DFT results

[MACE-MPA-0 (machine-learned potential)] LaFeCuAl₅ (Imm2), [001], [010] shear strain component = +4.5%: strain energy per atom = 5.128 meV/atom, τ = 2.077 GPa
[SevenNet-l3i5 (machine-learned potential)] HfN (P-62m), -3% (0001) biaxial strain: strain energy per atom = 37.36 meV/atom, half-trace of the in-plane stress tensor (compression negative) = -16.04 GPa
[PET-MAD-S 1.6 (machine-learned potential)] WCo₃Si₅ (I-4m2), +1.6% (001) biaxial strain: strain energy per atom = 5.726 meV/atom, half-trace of the in-plane stress tensor (compression negative) = 4.328 GPa
[PBEsol] Ta₃NbFe₄Co₄Ga₄ (P-43m), -3% (111) biaxial strain (remark: doubtful): strain energy per atom = 33.13 meV/atom
[rSCAN] scheelite-type KTcO4 (I41/a), -1.6% biaxial strain in the (001) plane: strain energy per atom = 1.595 meV/atom, half-trace of the in-plane stress tensor (compression negative) = -0.793 GPa
[PET-OMat-S (machine-learned potential)] BaRh3Zn2 (P6/mmm), -3.6% biaxial strain in the (0001) plane: strain energy per atom = 29.70 meV/atom, half-trace of the in-plane stress tensor (compression negative) = -7.628 GPa
[PET-MAD-S 1.6 (machine-learned potential)] Zr4Fe2Pt2SbAs3 (C2), -3% biaxial strain in the (100) plane: strain energy per atom = 25.50 meV/atom, half-trace of the in-plane stress tensor (compression negative) = -7.473 GPa
[MACE-MPA-0+D3(BJ) (machine-learned potential)] MgSn₅O₆ (P4mm), +2% biaxial strain parallel to (001), zero out-of-plane strain: strain energy per atom = 7.641 meV/atom, half-trace of the in-plane stress tensor (compression negative) = 3.253 GPa